Computed values

Within vdW-DF2, Mg4SeO3 (space group Pm-3m) is found to have a theoretical band gap of 3.06 eV. Within PBEsol+D3(BJ), the ordered Cd0.4Zn0.6S (100) surface (space group C2) (17.6 Å film) is found to have a theoretical band gap of 0.99 eV.